First-principles data

In₇AlSb₈ (No. 216), (110) slab by RPBE (remark: on the In3AlSb4 side of (110), C nearest to In, O to Al and Sb) → DFT-RPBE energy of side-by-side CO₂ dissociation products 0.49 eV
Zn4Ti5SiO16 (Cm) by r²SCANh → calculated minimum direct band gap 3.52 eV, mass per unit volume 4.75 g/cc, energy relative to competing phases 88 meV/atom
Nb₇Ni₆ (No. 166) by r2SCAN meta-GGA → G-modulus 93 GPa, Young's modulus 243 GPa
BaLa2F8 (C2/m) by PBE0 → calculated bandgap 9.90 eV
SnGe₂Si (No. 122), (100) slab by DFT (PBEsol) → E_surf 0.98 J m-2
CdIn₄Sb₄Se (No. 160) by r²SCAN+rVV10 (remark: no self-trapped carrier was found) → self-trapping energy EST of a hole 0.00 eV
Bi₃InTe₆ (No. 160), neutral tellurium vacancy by r²SCAN+rVV10 → change in net magnetic moment per vacancy 0.00 μ_B
ecandrewsite (zinc metatitanate) by a fit to the RPA's screening (on r²SCAN's bands) → inverse screening length 1.47 Å⁻¹
LiGeBO₄ (No. 82), (103) slab by r2SCAN meta-GGA (remark: may be polar) → E_surf 1.66 J m-2
SnGeS3 (P21/c) by r²SCAN+rVV10 → mass per unit volume 3.90 g/cc, energy relative to competing phases -5 meV/atom, energy of cohesion 3.80 eV/atom; vs experiment: density = 3.879 g/cm³ (monoclinic, calculated from X-ray cell)
BiMg2O4 (P2221), elements: metals by r2SCAN meta-GGA → minimum swap energy ΔE_swap over pairs of unlike atoms -0.43 eV
V7(PO4)6 (P-1) by r²SCAN+U → bulk modulus B0 128 GPa